First-principles data

[transition-state theory on rev-vdW-DF2//r2SCAN+rVV10 (no better than guessing on published processes)] Cu₂O(100) at a bridging OH coverage of 5.6 nm⁻² (a proxy for the native oxide on Cu) versus amorphous SiO₂ at a surface OH coverage of 4.1 nm⁻², initial uptake of dicarbonyl(cyclopentadienyl)(ethyl)ruthenium with no inhibitor, precursor at 10 Pa (remark: this method missed its lab check on sticking probabilities; first steps on ideal surfaces, not a film's selectivity; one patch of a glass that a learned potential made; the slab has a lower form; this approach missed its lab check on selectivity; uptake on SiO2 is rough; uptake on oxidised Cu may be too high): log10(rate on oxidised Cu / rate on SiO₂) at 150 °C = -6.9, log10(rate on oxidised Cu / rate on SiO₂) at 250 °C = -6.3